With PBEsol, we obtain for MgNiO2 (R-3m) (+2.4% biaxial strain in (0001), no Poisson relaxation) a net magnetic moment of 0.00 μB per atom. Calculations on lanthanum tantalate (LaTaO4) (P2_1/c) with AM05 yield a hole mass (harmonic mean over directions) of 2.158 m_e. Calculations on SnGeO4 (Pmn2_1) with vdW-DF-cx yield a hole mass (harmonic mean over directions) of 1.995 m_e. Calculations on HfNbWC3 (P3m1) with WC (remark: doubtful: it includes the strain energy of another functional's geometry) yield a formation energy of -0.54 eV per atom. With PBE+D3(BJ), we obtain for B4N3As (Pmm2) (at the lattice parameters of B4N3P) a mean distance to the nearest neighbour of 1.506 Å and a mean distance from the As site to its 3 nearest neighbours of 1.745 Å. Calculations on ZrVMo2 (P2/m) with r²SCAN (remark: without LO-TO splitting) yield a highest zone-center phonon frequency of 269 cm⁻¹. With PBE+D3(BJ), we obtain for WNbS2Se2 (P-6m2) a formation energy of -0.85 eV per atom. Calculations on In2AsPO8 (C2) with PBE yield a mean electron effective mass of 0.46 electron masses. With r²SCAN, we obtain for K3NaS2O8 (P-3m1) a bulk modulus of 38 GPa. With PBEsol, we obtain for Sc6NiTe2 (P-62m) (uniaxially strained by -0.8% along [11-20]) a volume of 20.9 Å³ per atom. With PW91, we obtain for PbSr3F8 (C2/m) a mean electron effective mass of 0.81 electron masses. With PET-OMAD-S (machine-learned potential), we obtain for wurtzite aluminum phosphide (P6_3mc) (under 8 GPa) a volume of 18.9 Å³ per atom.